First-principles data

CuHf₄In₂ [Cmmm, No. 65] was studied in r2SCAN meta-GGA, where its formation energy equals -0.2 eV per atom.
CuFeGe2O6 [C2/c] was studied in r2SCAN meta-GGA, where its formation energy equals -1.5 eV per atom.
Within r2SCAN+U, namansilite (MnNaO₆Si₂) is found to have a formation energy of -2.7 eV per atom.
Within r2SCAN meta-GGA, O₂Rb₂ [P6₃/mmc, No. 194] is found to have a volume of 21 Å³ per atom.